DFT results

antiparallel bilayer of H-WTe2 on ZrS2 in AbC CbC stacking, stacking order: bottom → top, anions: uppercase, in-plane lattices: strained to match by DFT-LDA (remark: not checked against measurements; rough, as the gap is nearly or fully closed) => energy relative to AbC AcA stacking 97.29 meV per unit cell, vdW gap d_vdW (atomic plane to atomic plane) 3.623 Å, electrostatic potential offset between vacuum plateaus (top minus bottom) 655.1 mV
amorphous indium gallium oxide with an atomic In:Ga ratio of 1:2, In atom (bonded to 4 O and 1 H; to 5 O without the defect; 2.26 Å from the defect) at an O vacancy holding one H (charge +1; as H on metal; the missing O was bonded to 1 In and 3 Ga; nearest metals Ga at 1.9 Å, Ga at 1.9 Å, Ga at 2.2 Å, In at 2.3 Å and Ga at 3.4 Å) by r2SCAN meta-GGA (remark: such values missed their lab check, which had only other elements; a learned potential made the glass) => ¹¹⁵In NQCC (C_Q) 125 MHz, quadrupolar asymmetry parameter ηQ 0.88
amorphous 5:1:6 indium-gallium-zinc oxide, O atom (bonded to 1 In, 1 Ga and 2 Zn; 3.39 Å from the defect) at an O vacancy holding two H (charge +2; as one H on metal and a hydroxyl; the missing O was bonded to 4 Zn; nearest metals Zn at 1.9 Å, Zn at 1.9 Å, Zn at 2.0 Å, Zn at 2.0 Å and Ga at 3.6 Å) by r2SCAN meta-GGA (remark: not checked against measurements; a learned potential made the glass; without the cell's charged background, about 0.2 eV higher per unit of positive charge; with the core hole its sign may differ) => O 1s BE shift (initial state only) vs. mean O BE of the defect-free film -0.10 eV, initial-state chemical shift of the O 1s XPS binding energy from the same atom's defect-free value 0.03 eV
monoclinic zirconium(IV) oxide, Sn atom occupying a Zr lattice site, charge -1, spin 1/2, about C1 symmetry, nucleus: Zr with 7 O at 2.07 to 2.27 Å, 3.52 Å from the atom with the most spin by DD-PBE0 on HSE06 geometries (remark: this charge is never the stable one; the isotropic part lacks core polarization) => Zr-91 spin-dipolar hyperfine constant A_dip (A∥ = A_iso + 2A_dip) 0.34 MHz
aqueous Si-N bond scission in Si(NH2)3-NHSi(OH)3 (a cluster representing silicon nitride) by HF in the presence of H3O⁺, 3 additional explicit water molecules, 1 M preassociated etchant, associative pathway by ωB97M-V/SMD//B3LYP-D4 (remark: this method missed its lab check) => electronic energy of the sixth intermediate relative to the separated reactants (adduct) -223.7 kJ/mol, electronic energy of the seventh transition state relative to the separated reactants (Si-N breaks) -203.2 kJ/mol, electronic energy of the post-reaction complex with respect to the separated reactants -293.8 kJ mol⁻¹
cubic diamond (carbon), substitutional Li, charge -2, spin 1/2, about C3v symmetry, nucleus: C with 4 C at 1.53 to 1.55 Å, 5.19 Å from the atom with the most spin, mean of 3 alike by HSE06 hybrid DFT => carbon-13 contact hyperfine coupling 6.97 MHz, b(¹³C) (where A∥ = a + 2b) 1.06 MHz, net unpaired spin inside the atomic Voronoi polyhedron 0.007 electrons, integrated s spin density inside the atomic PAW sphere 0.001 electrons, p-projected spin magnetization within the atom's PAW sphere 0.004 electrons
bare GaN(10-10) surface, ordered monolayer of the thiol C11H25NS (R-SH → RS* + H*, R = 11-aminoundecyl, H* on a surface anion) by r2SCAN+rVV10 on rev-vdW-DF2 geometries (remark: this kind of calculation missed its lab check) => surface coverage that minimizes the energy per molecule (out of 2.43, 3.04 and 4.06) 4.06 molecules/nm²
amorphous TiO2, reaction Ti-O + CH3OH → Ti-OCH3 + H-O of one molecule with one Ti-O bond, at one 1.97 Å bond picked as typical, with the attacked Ti bonded to 6 O, and the leaving O to 3 Ti at angles of 102° and 145° to the bond by rev-vdW-DF2 on r2SCAN+rVV10 geometries (remark: not checked against measurements; a learned potential made the glass; other bonds change too; the search is unsure in glasses with a metal) => pre-reactive complex energy relative to the separated reactants (free molecule and empty glass) 1.83 eV